Simulation summary

Within LAK on r²SCAN geometries, an In atom (bonded to 5 O; to 6 O without the defect; 3.24 Å from the defect) at interstitial H (charge -1; as a hydroxyl; nearest metals Zn at 2.6 Å, In at 2.7 Å, In at 3.0 Å, In at 3.1 Å and In at 3.1 Å) in amorphous In-Ga-Zn oxide (In:Ga:Zn = 2:1:1) (remark: such values missed their lab check, which had only other elements; a learned potential made the glass; metals trap two of the electrons, and in HSE06 such forms are almost never as stable as charge +1; includes a lasting rearrangement of the glass) is found to have a ¹¹⁵In NMR quadrupolar coupling parameter C_Q of 308 MHz. An In atom (bonded to 6 O at 2.03 to 2.52 Å) in amorphous indium-gallium oxide (1:2 In:Ga) (defect-free, quenched sample 7) was studied in r²SCAN with semicore states (remark: such values missed their lab check, which had only other elements; a learned potential made the glass), where its ¹¹⁵In NMR quadrupolar coupling parameter C_Q equals -319 MHz. Within HSE06 on r²SCAN geometries, an In atom (bonded to 5 O and 1 H; to 5 O without the defect; 1.98 Å from the defect) at interstitial H (charge -1; as H on metal; nearest metals Zn at 1.6 Å, In at 2.0 Å, In at 2.7 Å, Ga at 3.1 Å and In at 3.4 Å) in a-InGaZnO (In:Ga:Zn = 3:1:1) (remark: such values missed their lab check, which had only other elements; a learned potential made the glass; usually not the lowest form at this charge) is found to have a ¹¹⁵In NMR quadrupolar coupling parameter C_Q of -190 MHz. An In atom (bonded to 6 O; to 5 O without the defect; 3.56 Å from the defect) at an O vacancy with one H 2.5 Å away (charge -1; as H on metal; the missing O was bonded to 2 Ga and 1 Zn; the metals nearest to the vacant site are Ga at 1.4 Å, Zn at 1.6 Å, Ga at 2.9 Å, Ga at 3.4 Å and Zn at 3.4 Å) in a-InGaZnO (In:Ga:Zn = 2:3:1) was studied in DFT (r2SCAN) (remark: such values missed their lab check, which had only other elements; a learned potential made the glass; metals trap two of the electrons, and in HSE06 such forms are almost never as stable as charge +1), where its ¹¹⁵In NMR quadrupolar coupling parameter C_Q equals -320 MHz and its asymmetry parameter of the nuclear quadrupole interaction equals 0.66. Within DFT (r2SCAN), an In atom (bonded to 6 O; 3.62 Å from the defect) at an O vacancy holding one H (charge -1; as H on metal; the missing O was bonded to 2 Ga and 1 Zn; nearest metals Ga at 1.6 Å, Zn at 1.7 Å, Ga at 1.9 Å, Ga at 2.9 Å and Zn at 3.4 Å) in a-InGaZnO (In:Ga:Zn = 1:3:2) (remark: such values missed their lab check, which had only other elements; a learned potential made the glass; it may ionize in a larger cell; metals trap two of the electrons, and in HSE06 such forms are almost never as stable as charge +1) is found to have a ¹¹⁵In NMR quadrupolar coupling parameter C_Q of 126 MHz and an asymmetry parameter of the nuclear quadrupole interaction of 0.59. An In atom (bonded to 6 O; 3.21 Å from the defect) at an O vacancy with one H 2.4 Å away (charge -1; as H on metal; the missing O was bonded to 1 In and 3 Zn; the metals nearest to the vacant site are In at 1.7 Å, Zn at 1.8 Å, Zn at 2.0 Å, Zn at 2.3 Å and In at 3.3 Å) in amorphous In-Zn oxide (In:Zn = 1:3) was studied in LAK on r²SCAN geometries (remark: such values missed their lab check, which had only other elements; a learned potential made the glass; it may ionize in a larger cell; metals trap two of the electrons, and in HSE06 such forms are almost never as stable as charge +1), where its ¹¹⁵In NMR quadrupolar coupling parameter C_Q equals -195 MHz. An In atom (bonded to 5 O; 3.81 Å from the defect) at interstitial H (charge -1; as H on metal; nearest metals Zn at 1.7 Å, In at 1.8 Å, In at 2.6 Å, In at 3.3 Å and Ga at 3.7 Å) in a-InGaZnO (In:Ga:Zn = 3:2:1) was studied in DFT (r2SCAN) (remark: such values missed their lab check, which had only other elements; a learned potential made the glass; usually not the lowest form at this charge), where its ¹¹⁵In NMR quadrupolar coupling parameter C_Q equals 201 MHz and its asymmetry parameter of the nuclear quadrupole interaction equals 0.54. Within HSE06 on r²SCAN geometries, an In atom (bonded to 5 O; 3.98 Å from the defect) at interstitial H (charge -1; as H on metal; nearest metals In at 1.9 Å, Ga at 1.9 Å, Zn at 2.6 Å, Ga at 2.8 Å and Zn at 3.1 Å) in a-InGaZnO (In:Ga:Zn = 1:4:1) (remark: such values missed their lab check, which had only other elements; a learned potential made the glass; usually not the lowest form at this charge; includes a lasting rearrangement of the glass) is found to have a ¹¹⁵In NMR quadrupolar coupling parameter C_Q of 133 MHz. Within DFT (r2SCAN), an In atom (neighbours O at 2.16, 2.18, 2.19, 2.25, 2.29 and 2.46 Å; H at 2.11 Å; nearest metal In at 3.15 Å; 2.11 Å from the defect) at interstitial H (charge -1; as H on metal; nearest metals In at 2.1 Å, In at 2.2 Å, In at 2.4 Å, In at 2.5 Å and In at 3.2 Å) in am-In₂O₃ (remark: such values missed their lab check, which had only other elements; a learned potential made the glass; usually not the lowest form at this charge; includes a lasting rearrangement of the glass) is found to have a ¹¹⁵In NMR quadrupolar coupling parameter C_Q of 157 MHz and an asymmetry parameter of the nuclear quadrupole interaction of 0.62. Within LAK on r²SCAN geometries, an In atom (bonded to 6 O at 2.16 to 2.28 Å) in amorphous In-Ga oxide (In:Ga = 2:1) (defect-free, quenched sample 8) (remark: such values missed their lab check, which had only other elements; a learned potential made the glass; the sign means little, as η is near 1) is found to have a ¹¹⁵In NMR quadrupolar coupling parameter C_Q of -120 MHz. An In atom (bonded to 6 O at 2.10 to 2.32 Å) in a-InGaZnO (In:Ga:Zn = 1:1:2) (defect-free, quenched sample 8) was studied in r²SCAN with semicore states (remark: such values missed their lab check, which had only other elements; a learned potential made the glass), where its ¹¹⁵In NMR quadrupolar coupling parameter C_Q equals -139 MHz. Within r²SCAN with semicore states, an In atom (bonded to 6 O at 2.07 to 2.33 Å) in amorphous indium-gallium oxide (1:5 In:Ga) (defect-free, quenched sample 4) (remark: such values missed their lab check, which had only other elements; a learned potential made the glass; the sign means little, as η is near 1) is found to have a ¹¹⁵In NMR quadrupolar coupling parameter C_Q of 207 MHz. Within LAK on r²SCAN geometries, an In atom (bonded to 6 O at 2.07 to 2.31 Å) in a-InGaZnO (In:Ga:Zn = 5:1:6) (defect-free, quenched sample 6) (remark: such values missed their lab check, which had only other elements; a learned potential made the glass) is found to have a ¹¹⁵In NMR quadrupolar coupling parameter C_Q of -202 MHz. An In atom (bonded to 6 O; 2.83 Å from the defect) at interstitial H (charge -1; as a hydroxyl; nearest metals Zn at 2.3 Å, Zn at 2.5 Å, In at 2.6 Å, In at 2.6 Å and In at 2.8 Å) in amorphous indium-zinc oxide (1:2 In:Zn) was studied in DFT (r2SCAN) (remark: such values missed their lab check, which had only other elements; a learned potential made the glass; it may ionize in a larger cell; metals trap two of the electrons, and in HSE06 such forms are almost never as stable as charge +1; includes a lasting rearrangement of the glass), where its ¹¹⁵In NMR quadrupolar coupling parameter C_Q equals -191 MHz and its asymmetry parameter of the nuclear quadrupole interaction equals 0.70. Within HSE06 on r²SCAN geometries, an In atom (bonded to 6 O; to 5 O without the defect; 3.23 Å from the defect) at interstitial H (charge -1; as a hydroxyl; nearest metals In at 2.5 Å, In at 2.5 Å, In at 2.6 Å, In at 2.8 Å and In at 3.2 Å) in amorphous indium-gallium oxide (3:1 In:Ga) (remark: such values missed their lab check, which had only other elements; a learned potential made the glass; metals trap two of the electrons, and in HSE06 such forms are almost never as stable as charge +1; includes a lasting rearrangement of the glass) is found to have a ¹¹⁵In NMR quadrupolar coupling parameter C_Q of -163 MHz. An In atom (bonded to 6 O; 3.82 Å from the defect) at an O vacancy holding two H (charge +2; as one H on metal and a hydroxyl; the missing O was bonded to 2 In and 1 Zn; nearest metals Zn at 1.9 Å, In at 2.3 Å, In at 2.5 Å, Zn at 2.7 Å and In at 3.4 Å) in amorphous indium-zinc oxide (5:1 In:Zn) was studied in HSE06 on r²SCAN geometries (remark: such values missed their lab check, which had only other elements; a learned potential made the glass), where its ¹¹⁵In NMR quadrupolar coupling parameter C_Q equals -119 MHz. Within LAK on r²SCAN geometries, an In atom (bonded to 6 O; 3.87 Å from the defect) at an O vacancy holding one H (charge -1; as H on metal; the missing O was bonded to 2 In and 1 Zn; nearest metals In at 1.8 Å, In at 1.9 Å, Zn at 2.2 Å, Ga at 2.8 Å and Ga at 3.0 Å) in amorphous InGaZnO4 (remark: such values missed their lab check, which had only other elements; a learned potential made the glass; the structure isn't a minimum in HSE06; it may ionize in a larger cell; metals trap two of the electrons, and in HSE06 such forms are almost never as stable as charge +1) is found to have a ¹¹⁵In NMR quadrupolar coupling parameter C_Q of 320 MHz. Within HSE06 on r²SCAN geometries, an In atom (neighbours O at 1.99, 2.02, 2.15 and 2.18 Å; nearest metal Zn at 3.09 Å; 1.69 Å from the defect) at an O vacancy (charge +2; the missing O was bonded to 2 In and 1 Zn; nearest metals In at 1.7 Å, In at 2.4 Å, Zn at 2.8 Å, Ga at 3.1 Å and Zn at 3.5 Å) in a-InGaZnO (In:Ga:Zn = 2:1:2) (remark: such values missed their lab check, which had only other elements; a learned potential made the glass) is found to have a ¹¹⁵In NMR quadrupolar coupling parameter C_Q of -474 MHz and an asymmetry parameter of the nuclear quadrupole interaction of 0.49. Within HSE06 on r²SCAN geometries, an In atom (bonded to 5 O; to 4 O without the defect; 3.03 Å from the defect) at an O vacancy (charge +2; the missing O was bonded to 2 In and 2 Zn; nearest metals Zn at 2.1 Å, In at 2.3 Å, Zn at 2.5 Å, In at 3.0 Å and In at 3.6 Å) in amorphous indium-zinc oxide (1:1 In:Zn) (remark: such values missed their lab check, which had only other elements; a learned potential made the glass; includes a lasting rearrangement of the glass) is found to have a ¹¹⁵In NMR quadrupolar coupling parameter C_Q of -356 MHz. Within HSE06 on r²SCAN geometries, an In atom (bonded to 6 O; 3.38 Å from the defect) at an O vacancy holding one H (charge -1; as H on metal; the missing O was bonded to 2 In and 2 Ga; nearest metals Ga at 1.9 Å, In at 2.1 Å, In at 2.2 Å, Ga at 2.3 Å and Ga at 3.6 Å) in amorphous In-Ga oxide (In:Ga = 1:1) (remark: such values missed their lab check, which had only other elements; a learned potential made the glass; metals trap two of the electrons, and in HSE06 such forms are almost never as stable as charge +1; the sign means little, as η is near 1) is found to have a ¹¹⁵In NMR quadrupolar coupling parameter C_Q of 200 MHz. An In atom (bonded to 5 O; to 6 O without the defect; 2.17 Å from the defect) at an O vacancy (charge +2; the missing O was bonded to 4 In; nearest metals In at 2.2 Å, In at 2.4 Å, In at 2.5 Å, In at 2.7 Å and In at 3.6 Å) in a-InGaZnO (In:Ga:Zn = 4:1:1) was studied in DFT (r2SCAN) (remark: such values missed their lab check, which had only other elements; a learned potential made the glass), where its ¹¹⁵In NMR quadrupolar coupling parameter C_Q equals 304 MHz and its asymmetry parameter of the nuclear quadrupole interaction equals 0.23. Within LAK on r²SCAN geometries, an In atom (bonded to 5 O; 3.59 Å from the defect) at an O vacancy (charge 0; the missing O was bonded to 2 Ga and 1 Zn; nearest metals Ga at 1.6 Å, Ga at 1.9 Å, Zn at 2.6 Å, Ga at 3.0 Å and Ga at 3.1 Å) in a-InGaZnO (In:Ga:Zn = 1:2:1) (remark: such values missed their lab check, which had only other elements; a learned potential made the glass) is found to have a ¹¹⁵In NMR quadrupolar coupling parameter C_Q of -67 MHz. Within DFT (r2SCAN), an In atom (bonded to 4 O; 3.79 Å from the defect) at interstitial H (charge -1; as a hydroxyl; nearest metals Zn at 2.5 Å, Zn at 2.5 Å, Zn at 2.6 Å, Zn at 2.7 Å and In at 2.9 Å) in amorphous In-Zn oxide (In:Zn = 1:5) (remark: such values missed their lab check, which had only other elements; a learned potential made the glass; it may ionize in a larger cell; metals trap two of the electrons, and in HSE06 such forms are almost never as stable as charge +1; includes a lasting rearrangement of the glass) is found to have a ¹¹⁵In NMR quadrupolar coupling parameter C_Q of -204 MHz and an asymmetry parameter of the nuclear quadrupole interaction of 0.62. An In atom (with a share of the trapped electrons; neighbours O at 2.15, 2.23, 2.25 and 2.37 Å; nearest metal In at 3.02 Å; 3.83 Å from the defect) at interstitial H (charge -1; as a hydroxyl; nearest metals In at 2.6 Å, In at 2.8 Å, In at 2.8 Å, In at 2.8 Å and In at 3.2 Å) in amorphous indium-zinc oxide (2:1 In:Zn) was studied in LAK on r²SCAN geometries (remark: such values missed their lab check, which had only other elements; a learned potential made the glass; it may ionize in a larger cell; metals trap two of the electrons, and in HSE06 such forms are almost never as stable as charge +1; includes a lasting rearrangement of the glass), where its ¹¹⁵In NMR quadrupolar coupling parameter C_Q equals -179 MHz and its asymmetry parameter of the nuclear quadrupole interaction equals 0.62.